{"formula": "ordered Cs0.5Li0.5Br", "sg": "P4/nmm", "case": "neutral V_Br defect (6-fold site), relative to the pure elements, supercell of 32 atoms", "xc": "r2SCAN", "remark": "doubtful: it includes the strain energy of another functional's geometry", "formation energy [eV]": 4.5}
{"formula": "Zn2La", "sg": "Fd-3m", "case": "Al_Zn defect, doped with 25% aluminum", "xc": "BLYP", "N(E) within ~0.4 eV of EF [states/eV per atom]": 0.718}